{"compound": "vacancy-compensated Sc-doped ZrO₂ in the antipolar Pbca structure, 12.5% Sc on cation sites, 3.12% V_O on O sites", "system": "film constrained in plane to the (111) net of the polar phase, biaxially strained by +2%, own lowest-energy orientation, alloy modeled by one Zr₂₈Sc₄O₆₂ SQS", "method": "r2SCAN+rVV10", "remark": "not checked against measurements", "energy relative to the monoclinic film [meV per formula unit]": -14.0}
{"compound": "α-quartz SiO₂(0001), geminal silanol density 9.7 nm⁻², loaded with 5.6 nm⁻² HF", "system": "one impact of a neutral 50 eV Ar atom, normal incidence, aimed 0.1 Å from the highest Si atom, on a line passing 0.63 Å from O 3.1 Å above the top and 0.63 Å from H 2.6 Å above the top, slab at 0 K, depth measured below the host's highest atom, negative above it", "method": "r2SCAN molecular dynamics", "remark": "the total energy wasn't well conserved; one trajectory, not a mean", "kinetic energy of the projectile (at 0.8 fs) [eV]": 49.99, "kinetic energy of the projectile (at 5 fs) [eV]": 49.82, "kinetic energy of the projectile (at 9.2 fs) [eV]": 48.15, "kinetic energy of the projectile (at 13.5 fs) [eV]": 39.07, "kinetic energy of the projectile (at 16.1 fs) [eV]": 29.45, "kinetic energy of the projectile (at 19.1 fs) [eV]": 21.85}
{"compound": "monoclinic HfO2", "space_group": "P21/c", "system": "Ta on Hf's site next to interstitial H, net spin 1 μB at charge -1 and 2 μB at charge -2, in a metastable form at charge -1", "method": "HISS", "remark": "the pair isn't bound at some charges; such barriers missed their lab check, and real ones can be far lower", "classical capture barrier from the configuration-coordinate curves (electron capture at charge -1) [eV]": 0.03, "Marcus capture barrier (electron capture at charge -1) [eV]": 0.03}
{"compound": "atomic N adsorbate on the Ru(101̄1) slab", "system": "N at its most stable site, 1.5 atoms/nm²", "method": "rev-vdW-DF2", "height of N above the clean surface's top atoms [Å]": 0.68, "distance from N to the nearest Ru [Å]": 2.02, "Bader charge of N [e]": -0.92}
{"compound": "α-Al2O3", "space_group": "R-3c", "system": "interstitial Ir, charge +2, spin 1/2, about Ci symmetry, nucleus: Ir with 6 O at 2.03 to 2.22 Å and 2 Al at 2.29 Å, part of the defect and with the most spin", "method": "DD-PBE0 on HSE06 geometries", "remark": "transition-metal guests' couplings missed their lab check; much of the isotropic part may be the PAW potential's error; the PAW potential made test molecules' isotropic parts too large; the orbital term is left out, and may be large; the isotropic part lacks core polarization", "isotropic ¹⁹³Ir hyperfine coupling a [MHz]": 15.3}
{"compound": "initially clean buckled-dimer Si(100)-p(2×2) with 13.5 F atoms added per nm²", "system": "one impact of a neutral 25 eV H atom, 0° off-normal, 0 K slab, initial line of flight 0.72 Å from F (1.0 Å above z = 0) and 1.81 Å from Si (0.2 Å below), depth z positive into the slab from the outermost host atom", "method": "r2SCAN molecular dynamics", "remark": "one trajectory, not a mean", "distance from the projectile to its nearest atom (at 5.7 fs) [Å]": 1.41, "distance from the projectile to its nearest atom (at 6.6 fs) [Å]": 1.01, "distance from the projectile to its nearest atom (at 12.5 fs) [Å]": 0.78, "distance from the projectile to its nearest atom (at 15.4 fs) [Å]": 1.51, "distance from the projectile to its nearest atom (at 25.3 fs) [Å]": 1.25, "distance from the projectile to its nearest atom (at 34.7 fs) [Å]": 1.80}
{"compound": "reaction Co(iPr-amd)2* + H* → Co(iPr-amd)* + HiPr-amd* on Co/Si-terminated CoSi2(110)", "system": "HiPr-amd: N,N'-diisopropylacetamidine, iPr-amd: N,N'-diisopropylacetamidinate", "method": "r2SCAN+rVV10//rev-vdW-DF2", "remark": "the same calculation in rev-vdW-DF2 missed its lab check; the saddle is only one stage's, and another may be higher; the barrier may be far too high, as the path may not begin at the reactant's lowest pose; DFT didn't follow the whole path", "activation barrier from the separately adsorbed reactants [eV]": 0.73}
{"compound": "non-crystalline In-Ga oxide of metal composition In:Ga = 1:2", "system": "O atom (bonded to 1 In and 2 Ga at 1.78 to 2.05 Å), defect-free quenched configuration #7", "method": "r2SCAN with semicore states", "remark": "such values missed their lab check; a learned potential made the glass", "quadrupole coupling C_Q of ¹⁷O [MHz]": 4.81}
{"compound": "V_N + H near the HfO₂/GaN(0001) interface", "system": "depth 1.5 Å in the GaN, Ga-polar (0001) face against HfO₂, interface 1", "method": "r2SCAN meta-GGA", "remark": "one site in one model; the defect moves or rebonds away from this site; includes a wider rearrangement of the stack; the passivant doesn't stay bonded at the defect; its depth differs with its charge; not checked against measurements", "passivation reaction energy (negative if exothermic) exchanging atoms with H2 molecules (Fermi level at mid-gap of GaN) [eV]": -0.64}
{"compound": "bare Mo(110)", "system": "band of the antisymmetric N-C stretch of CH3 bonded to N (mixed with the rock of CH3 bonded to N; one mode per cell) at the reacting site before the step NMe2* + H* → HNMe2 (earlier: HNMe2 dissociates at a bond to H), 1.1 nm² cell", "method": "rev-vdW-DF2", "mean length of the stretching bonds [Å]": 1.473}
{"compound": "In₂SeTe bilayer of GaSe-type layers in AbbA CbbC stacking, the lower layer Te-In-In-Se and the upper Se-In-In-Te from the bottom", "system": "stacking listed bottom to top, anions in uppercase", "method": "HSE06-D3(BJ) on r2SCAN+rVV10 geometries", "remark": "not checked against measurements; sensitive to the layer spacing, which this method didn't relax", "energy relative to AbbA BaaB stacking [meV per unit cell]": -18.18}
{"compound": "zinc blende indium phosphide", "system": "In_P, charge +2, spin 1, about C3v symmetry, nucleus: P with 4 In at 2.55 to 2.56 Å, 8.15 Å from the atom with the most spin, mean of 3 alike", "method": "HSE06 hybrid DFT", "remark": "the ground state is unsure", "net spin on the atom (in its Voronoi cell) [electrons]": 0.012, "net s spin on the atom (in its PAW sphere) [electrons]": 0.001, "net p spin on the atom (in its PAW sphere) [electrons]": 0.007}
{"compound": "CaO:Ba (rock salt, 8 Ba_Ca in 16 f.u.)", "system": "space group P1, single quasi-random configuration, relaxed stress-free cell", "method": "r2SCAN+rVV10", "remark": "not checked against measurements", "effective coordination number of Ca": 5.2, "largest displacement of Ca from its ideal site [Å]": 0.36, "largest displacement of O from its ideal site [Å]": 0.41}